DFT results

compound  symmetry  functional  remark  result  measured
rhombohedral NiReF$_6$  R-3  hybrid DFT (HSE06)  -  theoretical direct gap E$_g$^dir 4.35 eV  -
monoclinic AgCu$_2$F$_6$  C2/m  hybrid DFT (HSE06)  -  theoretical direct gap E$_g$^dir 0.58 eV  -
monoclinic Na$_2$LiCeBr$_6$  P2$_1$/c  hybrid DFT (HSE06)  -  theoretical direct gap E$_g$^dir 4.82 eV  -
Rb5TlF6  C2/m  hybrid DFT (HSE06)  -  theoretical direct gap E$_g$^dir 6.16 eV; theoretical band gap including spin-orbit coupling 5.76 eV; theoretical direct band gap with SOC 5.78 eV  -
monoclinic Fr$_2$KCu$_2$Cl$_6$  C2/m  hybrid DFT (HSE06)  -  theoretical direct gap E$_g$^dir 0.40 eV  -
PrScTeO6  P-31c  hybrid DFT (HSE06)  4f levels left out  theoretical direct gap E$_g$^dir 5.33 eV; theoretical band gap including spin-orbit coupling 5.26 eV; theoretical direct band gap with SOC 5.33 eV  -
monoclinic tungstic oxide  P2$_1$/c  hybrid DFT (HSE06)  -  theoretical direct gap E$_g$^dir 2.93 eV; theoretical band gap including spin-orbit coupling 2.85 eV; theoretical direct band gap with SOC 2.85 eV  smallest direct gap = 3.5 eV (direct optical gap, photoelectrochemical), band gap = 2.7 eV (n-type)
cubic La$_3$Bi$_5$O$_{12}$  I-43m  hybrid DFT (HSE06)  -  theoretical direct gap E$_g$^dir 3.91 eV; theoretical band gap including spin-orbit coupling 3.83 eV; theoretical direct band gap with SOC 3.83 eV  -
trigonal Ac$_3$Be$_2$CrO$_8$  P-3m1  hybrid DFT (HSE06)  -  theoretical direct gap E$_g$^dir 5.32 eV; theoretical band gap including spin-orbit coupling 5.20 eV  -
orthorhombic La$_2$AcGaN$_4$  Cmcm  hybrid DFT (HSE06)  -  theoretical direct gap E$_g$^dir 1.61 eV; theoretical band gap including spin-orbit coupling 1.13 eV; theoretical direct band gap with SOC 1.57 eV  -
trigonal palladium thiophosphate  P-3m1  GW (G0W0@r2SCAN)  -  theoretical direct gap E$_g$^dir 2.74 eV; Z$_{VBM}$ 0.73; quasiparticle residue at the bottom of the conduction band 0.74; theoretical band gap including spin-orbit coupling 2.56 eV; theoretical direct band gap with SOC 2.72 eV  optical gap = 2.2 eV (approximate value)
hexagonal Al$_2$(SeO$_3$)$_3$·6H$_2$O  P-62c  hybrid DFT (HSE06)  -  theoretical direct gap E$_g$^dir 6.42 eV; theoretical band gap including spin-orbit coupling 6.41 eV  -